With r²SCAN+SOC, we obtain for CdHfN$_2$ (space group R$\bar{3}$m) a formation energy per atom of -1.0 eV per atom.

With PET-OMat-S (machine-learned potential), we obtain for In3AlN3Sb (space group Cm) a formation energy per atom of 0.0 eV per atom.